With B3LYP-D4/C-PCM with 12 explicit outer waters, we obtain for [Zn(C3H5O3)(H2O)5]⁺ dissolved in water (octahedral, singlet, ligand bound by 1 carboxyl O, protonated at alcohol O; ligand, in any protonation state: L-lactate) a mean Zn–O_carboxyl distance of 2.050 angstrom, an average Zn–O distance to the coordinated water molecules of 2.157 angstrom, a number of H-bonds donated by the solute to the outer waters of 10 and a H-bond count with outer waters (solute as acceptor) of 6.
With B3LYP-D4/C-PCM with 12 explicit outer waters, we obtain for [Zn(CHO2)(H2O)5]⁺ dissolved in water (octahedral, singlet, ligand bound by 1 carboxyl O; ligand, in any protonation state: formate) a mean Zn–O_carboxyl distance of 2.118 angstrom, an average Zn–O distance to the coordinated water molecules of 2.141 angstrom, a number of H-bonds donated by the solute to the outer waters of 9 and a H-bond count with outer waters (solute as acceptor) of 4.
Calculations on [Zn(C5H8NO2)(H2O)4]⁺ dissolved in water (octahedral, singlet, ligand bound by 1 amine N and 1 carboxyl O; ligand, in any protonation state: L-prolinate) with B3LYP-D4/C-PCM with 12 explicit outer waters yield a mean Zn–O_carboxyl distance of 2.109 angstrom, a dav(Zn–N_amine) of 2.139 angstrom, an average Zn–O distance to the coordinated water molecules of 2.160 angstrom, a number of H-bonds donated by the solute to the outer waters of 9 and a H-bond count with outer waters (solute as acceptor) of 5.